| compound | space group | method | result | experiment |
|---|---|---|---|---|
| α-P₃N₅ | No. 15 | HSE06 | computed band gap E_g 5.06 eV | P3N5 (amorphous): optical gap = 5.1 eV (film, approximate value) |
| Lu(ClO₄)₃·3H₂O | No. 2 | r²SCAN+rVV10 | ⟨q_Bader⟩(Lu) 2.36 e; ⟨q_Bader⟩(H) 0.65 e; ⟨q_Bader⟩(Cl) 3.38 e; ⟨q_Bader⟩(O) -1.10 e | - |
| Cr₂C | No. 164 | r2SCAN | avg. Bader vol. (Cr) 10.5 Å^3; avg. Bader vol. (C) 9.4 Å^3 | - |
| Rb₃MoF₆ | No. 14 | HSE06 | computed minimum direct energy gap 3.97 eV | - |
| RbPbVCl6 | P312 | r²SCAN+U+rVV10 | hole effective density of states (Nv) at 300 K 1.5e+20 per cm³; spacing between the uppermost valence band and the next one of like spin 0.26 eV; magnitude of the VBM offset between spin channels 0.73 eV | - |
| C5H6BiCl4N | Cc | r²SCAN+rVV10 | energy above the convex hull 131 meV atom⁻¹; E_coh per atom 4.28 eV atom⁻¹; crystal density 2.79 g cm⁻³; formation energy with SOC -0.421 eV atom⁻¹ | - |
| Tl₂Zr(BO₃)₂ | No. 166 | r²SCAN+rVV10 | magnitude of C_Q(O) 3.27 MHz; highest pure quadrupole resonance frequency of oxygen 0.875 MHz | - |
| PbCe₂Br₈ | No. 12 | r²SCAN+rVV10 | energy above the convex hull 39 meV atom⁻¹; E_coh per atom 3.99 eV atom⁻¹; crystal density 5.26 g cm⁻³; formation energy with SOC -1.808 eV atom⁻¹ | - |
| spinel MgMn₂O₄ | No. 141 | r²SCAN+U shifted to the HSE06 gap | direct-transition absorption onset at α = 1 × 10⁴ cm⁻¹ 3.23 eV; computed E_onset − E_g 0.09 eV; direct-transition absorption onset at α = 10 × 10⁴ cm⁻¹ 5.15 eV; direct absorption coefficient at 589 nm 0.00 per μm; η_max of an ideal 0.5 μm thick solar cell (direct transitions only) 2.5 % | - |
| CsMnGe₂Br₈ | No. 2 | r²SCAN+U+rVV10 shifted to the HSE06 gap | computed E_onset − E_g 0.13 eV; direct-transition absorption onset at α = 10 × 10⁴ cm⁻¹ 1.33 eV; direct absorption coefficient at 589 nm 8.5 per μm; η_max of an ideal 0.5 μm thick solar cell (direct transitions only) 27.7 % | - |
| Cs₂HgSnCl₆ | No. 225 | r²SCAN+rVV10 shifted to the HSE06 gap | direct absorption coefficient at 589 nm 42 per μm; η_max of an ideal 0.5 μm thick solar cell (direct transitions only) 9.8 % | - |
| Ti2Sb | I4/mmm | r2SCAN | crystal density 6.35 g cm⁻³ | - |